Simulation summary

r2SCAN run on Rh3BiH (space group Pm-3m) finished: average volume per atom = 13.2 A^3/atom
PBEsol, harmonic run on GaHgMg2 (space group Fm-3m) finished: lowest Γ-point optical phonon frequency (PBEsol, negative if imaginary) = 83 1/cm, PBEsol maximum zone-center phonon frequency without the nonanalytic term = 197 1/cm, lowest phonon frequency at cell-doubling q-points (PBEsol, negative if imaginary) = -1 1/cm, maximum lattice vibrational frequency at the PBEsol level = 229 1/cm
r2SCAN run on AlRe2Ti (space group Fm-3m) finished: average volume per atom = 14.6 A^3/atom
r²SCAN+U run on manganese tetrafluoride (MnF4) (space group Pna21) finished: formation energy = -2.41 eV per atom; vs experimental value: MnF4 (phase not stated): formation enthalpy -1108 kJ/mol, or -2.297 eV/atom (298 K)
r²SCAN+rVV10 run on La4N2S3 (space group Pnnm) finished: formation energy = -2.24 eV per atom
r²SCAN+rVV10 run on Mo2ScTlO8 (space group P-3m1) finished: total magnetic moment per atom = 0.00 Bohr magnetons per atom
PBEsol run on langasite-type BNGS finished: average volume per atom = 14.1 A^3/atom
r²SCAN+rVV10 run on CaNaP (space group Pnma) finished: density = 2.14 g/cm3, energy of cohesion = 3.25 eV per atom
r²SCAN with spin-orbit coupling run on BiAu3Ca2 (space group Pmm2) finished: r2SCAN average energy separation of spin-split bands at the Fermi level = 82 meV
r²SCAN+rVV10 run on LaCuGeTe3 (space group Cmcm) finished: lowest zone-center optical phonon frequency = 40 1/cm, frequency of the highest phonon mode = 166 1/cm
r2SCAN run on Pd3Sr4LiH12 (space group P4/mmm) finished: formation energy = -0.57 eV per atom
r2SCAN run on Li3IrPd (space group R-3m) finished: total magnetic moment per atom = 0.00 Bohr magnetons per atom
r2SCAN run on OsSe2 (space group Pnnm), temperature: 300 finished: largest principal value of the r2SCAN BTE lattice thermal conductivity tensor at room temperature = 37.81 W/m-K, minimum over directions of the r2SCAN lattice thermal conductivity (LTC) at room temperature = 24.70 W/m-K, lattice thermal conductivity anisotropy κ_max/κ_min at room temperature (r2SCAN) = 1.5, mean κ_lat at room temperature with no phonon–isotope scattering (r2SCAN phonon BTE) = 31.85 W/m-K, mean relative phonon linewidth at room temperature (r2SCAN) = 0.2 %, Wigner coherence term as a fraction of the total lattice thermal conductivity at room temperature (r2SCAN, Boltzmann transport) = 0.0 %
r2SCAN run on LuGaSe2 (space group R3m) finished: total magnetic moment per atom = 0.00 Bohr magnetons per atom
r2SCAN run on CoKRbH5 (space group Imma) finished: density = 2.58 g/cm3, decomposition energy ΔEd (compound minus competing phases) = 65 meV per atom, energy of cohesion = 2.44 eV per atom
PBEsol run on CoMoP2 (space group P63/mmc) finished: average volume per atom = 12.8 A^3/atom